Simulation summary

[r2SCAN meta-GGA] Zr2NbGe2 in P4/mbm: resistivity–mean free path product = 20.3 10⁻¹⁶ Ω m², (ρλ)_min (best transport axis) = 19.3 10⁻¹⁶ Ω m², resistivity × electron MFP, worst axis = 22.7 10⁻¹⁶ Ω m², signed spin polarisation of the current (majority +, minority −) = 0.00 %
[r2SCAN+rVV10] Na5Al32Ge4 in P-4m2: resistivity–mean free path product = 13.3 10⁻¹⁶ Ω m², (ρλ)_min (best transport axis) = 9.0 10⁻¹⁶ Ω m², resistivity × electron MFP, worst axis = 221.3 10⁻¹⁶ Ω m², signed spin polarisation of the current (majority +, minority −) = 0.00 %
[r2SCAN meta-GGA] Ta2W2As in P4mm: resistivity–mean free path product = 19.2 10⁻¹⁶ Ω m², (ρλ)_min (best transport axis) = 15.8 10⁻¹⁶ Ω m², resistivity × electron MFP, worst axis = 33.8 10⁻¹⁶ Ω m², signed spin polarisation of the current (majority +, minority −) = 0.00 %
[r2SCAN meta-GGA] Na3C2As in R-3m: resistivity–mean free path product = 83.9 10⁻¹⁶ Ω m², (ρλ)_min (best transport axis) = 56.5 10⁻¹⁶ Ω m², signed spin polarisation of the current (majority +, minority −) = 0.00 %